| compound | symmetry | functional | atomic volume [Å3/atom] |
|---|---|---|---|
| MgCu2F6 | No. 162 | DFT (r2SCAN) | 10.9 |